DFT results

Compound  Case  Method  Remark  net per-cycle Mo growth at 100 °C [atoms/nm²]  net per-cycle Mo growth at 200 °C [atoms/nm²]  net per-cycle Mo growth at 300 °C [atoms/nm²]
thermal atomic layer deposition of Mo on Mo(110) from Mo(CH2CHCH2)4 and H2O2, with Mo(CH2CHCH2)4 dosed first  doses: 10 Pa for 2 s then 100 Pa for 10 s, with 5 s purges  a mean-field microkinetic model on optB88-vdW//rev-vdW-DF2 (worse than guessing on published processes)  this model missed its lab check; the precursor already loosens a ligand as it lands; the model has no sink for the precursor's carbon, so any that stays limits growth; saturation is unsure, as dense layers rebuild the surface; no growth of Mo, with solid MoO2 favoured; that may be false, as this functional puts deposition too far uphill  0.00  0.00  0.00